Computed values

BiPTe3 [R3m] / rVV10 (remark: without LO-TO splitting) / top zone-centre optical mode 217 1/cm